crystal; symmetry; case; theory; result
ZnBe2Se3; Cc; P on Se's site; the study of a defect (r²SCAN, against HSE06's band edges, with one trapped carrier's self-interaction removed); defect formation energy for a midgap Fermi level, minimized over the allowed atomic chemical potentials 0.10 eV
GaLa3O6; Cmc21; interstitial Mg atom; the study of a defect (r²SCAN, against HSE06's band edges); "defect formation energy for a midgap Fermi level, minimized over the allowed atomic chemical potentials 1.61 eV; midgap interstitial formation energy E_form relative to the elemental phase -0.47 eV"
Sn2ZnMgAs4; I-4; Al atom occupying a Sn lattice site; the study of a defect (r²SCAN+rVV10, against HSE06's band edges); defect formation energy for a midgap Fermi level, minimized over the allowed atomic chemical potentials 0.46 eV
Mg8ZnN6; P63/mcm; Si on N's site; the study of a defect (r²SCAN, against HSE06's band edges); defect formation energy for a midgap Fermi level, minimized over the allowed atomic chemical potentials 7.43 eV
ordered Sc0.25Ga0.75N; Cm; interstitial Ag atom; the study of a defect (r²SCAN, against HSE06's band edges); "defect formation energy for a midgap Fermi level, minimized over the allowed atomic chemical potentials 4.45 eV; midgap interstitial formation energy E_form relative to the elemental phase 4.45 eV"
Cu2ZnSiSe2S2; C2; Pd on Cu's site; the study of a defect (r²SCAN, against HSE06's band edges); defect formation energy for a midgap Fermi level, minimized over the allowed atomic chemical potentials 1.75 eV
AlCd2AgTe4; I-42m; Cd-on-Al antisite; the study of a defect (r²SCAN+rVV10, against HSE06's band edges); defect formation energy for a midgap Fermi level, minimized over the allowed atomic chemical potentials 0.20 eV
stannite ZnCu2SiTe4; -; interstitial H atom; the study of a defect (r²SCAN+rVV10, against HSE06's band edges); defect formation energy for a midgap Fermi level, minimized over the allowed atomic chemical potentials 1.58 eV
wurtzite cadmium telluride; -; As atom occupying a Te lattice site; the study of a defect (r²SCAN+rVV10, against HSE06's band edges); defect formation energy for a midgap Fermi level, minimized over the allowed atomic chemical potentials 0.42 eV
LiNbO3-type ZnSnO3; R3c; interstitial Se; the study of a defect (r²SCAN, against HSE06's band edges); "defect formation energy for a midgap Fermi level, minimized over the allowed atomic chemical potentials 2.09 eV; midgap interstitial formation energy E_form relative to the elemental phase 2.09 eV"
zinc-blende aluminum phosphide; F-43m; Cu atom occupying an Al lattice site; the study of a defect (r²SCAN, against HSE06's band edges, with one trapped carrier's self-interaction removed); defect formation energy for a midgap Fermi level, minimized over the allowed atomic chemical potentials 1.62 eV
marcasite iron ditelluride; -; Ag atom occupying a Fe lattice site; the study of a defect (r²SCAN, against HSE06's band edges); defect formation energy for a midgap Fermi level, minimized over the allowed atomic chemical potentials 1.43 eV
CdZn2Se3; Cc; As on Se's site; the study of a defect (r²SCAN+rVV10, against HSE06's band edges, with one trapped carrier's self-interaction removed); "defect formation energy for a midgap Fermi level, minimized over the allowed atomic chemical potentials 0.65 eV; mid-gap defect formation energy minimised over sites and allowed chemical potentials 0.65 eV"
Be2Si2As3P; C2; C atom occupying an As lattice site; the study of a defect (r²SCAN, against HSE06's band edges); defect formation energy for a midgap Fermi level, minimized over the allowed atomic chemical potentials 1.59 eV
ordered InAs0.75P0.25; P-43m; interstitial Mg atom; the study of a defect (r²SCAN+rVV10, against HSE06's band edges); "defect formation energy for a midgap Fermi level, minimized over the allowed atomic chemical potentials 0.58 eV; midgap interstitial formation energy E_form relative to the elemental phase -0.30 eV"
tetragonal perovskite BTO; -; In atom occupying a Ti lattice site; the study of a defect (r²SCAN, against HSE06's band edges, with one trapped carrier's self-interaction removed); "defect formation energy for a midgap Fermi level, minimized over the allowed atomic chemical potentials -0.35 eV; mid-gap defect formation energy minimised over sites and allowed chemical potentials -0.35 eV"
ordered Ge0.75Si0.25; P-4m2; interstitial Pd atom; the study of a defect (r²SCAN, against HSE06's band edges); "defect formation energy for a midgap Fermi level, minimized over the allowed atomic chemical potentials 2.08 eV; midgap interstitial formation energy E_form relative to the elemental phase 1.05 eV"
MoBi2O6; Aea2; Cr atom occupying a Bi lattice site; the study of a defect (r²SCAN, against HSE06's band edges); defect formation energy for a midgap Fermi level, minimized over the allowed atomic chemical potentials 1.17 eV
Al2GeSe; I-42d; Si on Se's site; the study of a defect (r²SCAN, against HSE06's band edges); defect formation energy for a midgap Fermi level, minimized over the allowed atomic chemical potentials 1.46 eV
β-tin monosulfide; Cmcm; interstitial H atom; the study of a defect (r²SCAN+rVV10, against HSE06's band edges); defect formation energy for a midgap Fermi level, minimized over the allowed atomic chemical potentials 1.49 eV
silver thioarsenate; Pmn21; interstitial H atom; the study of a defect (r²SCAN, against HSE06's band edges); defect formation energy for a midgap Fermi level, minimized over the allowed atomic chemical potentials 1.03 eV
silica; Ibam; Al atom occupying a Si lattice site; the study of a defect (r²SCAN, against HSE06's band edges, with one trapped carrier's self-interaction removed); "defect formation energy for a midgap Fermi level, minimized over the allowed atomic chemical potentials 0.39 eV; mid-gap defect formation energy minimised over sites and allowed chemical potentials 0.39 eV"
GaAgTeSe; I212121; interstitial Cl atom; the study of a defect (r²SCAN+rVV10, against HSE06's band edges); "defect formation energy for a midgap Fermi level, minimized over the allowed atomic chemical potentials 1.76 eV; midgap interstitial formation energy E_form relative to the elemental phase 0.16 eV"
Si19Te8; R3c; P atom occupying a Te lattice site; the study of a defect (r²SCAN, against HSE06's band edges); defect formation energy for a midgap Fermi level, minimized over the allowed atomic chemical potentials -0.01 eV
MgCd3Te4; P-43m; Sb on Te's site; the study of a defect (r²SCAN+rVV10, against HSE06's band edges, with one trapped carrier's self-interaction removed); defect formation energy for a midgap Fermi level, minimized over the allowed atomic chemical potentials 0.76 eV
In2HgCu2S5; Cm; Zn atom occupying a Cu lattice site; the study of a defect (r²SCAN, against HSE06's band edges); defect formation energy for a midgap Fermi level, minimized over the allowed atomic chemical potentials 0.09 eV
Ag2CuPTe4; I-4; interstitial H; the study of a defect (r²SCAN+rVV10, against HSE06's band edges); defect formation energy for a midgap Fermi level, minimized over the allowed atomic chemical potentials 1.60 eV
MgAg2GeSe4; I-4; interstitial Pd atom; the study of a defect (r²SCAN+rVV10, against HSE06's band edges); "defect formation energy for a midgap Fermi level, minimized over the allowed atomic chemical potentials 1.30 eV; midgap interstitial formation energy E_form relative to the elemental phase 0.65 eV"
Bi4GeSe7; P-3m1; interstitial Cl atom; the study of a defect (r²SCAN+rVV10, against HSE06's band edges); "defect formation energy for a midgap Fermi level, minimized over the allowed atomic chemical potentials 2.09 eV; midgap interstitial formation energy E_form relative to the elemental phase 0.52 eV"
Be2MgS3; Cc; Au atom occupying a Mg lattice site; the study of a defect (r²SCAN, against HSE06's band edges); defect formation energy for a midgap Fermi level, minimized over the allowed atomic chemical potentials 0.64 eV
ScY3O6; R-3; O-on-Sc antisite; the study of a defect (r²SCAN, against HSE06's band edges, with one trapped carrier's self-interaction removed); "defect formation energy for a midgap Fermi level, minimized over the allowed atomic chemical potentials 3.85 eV; mid-gap defect formation energy minimised over sites and allowed chemical potentials 3.85 eV"
Ti2Sc2O7; C2/m; Sb atom occupying a Ti lattice site; the study of a defect (r²SCAN, against HSE06's band edges); "defect formation energy for a midgap Fermi level, minimized over the allowed atomic chemical potentials 0.27 eV; mid-gap defect formation energy minimised over sites and allowed chemical potentials 0.27 eV"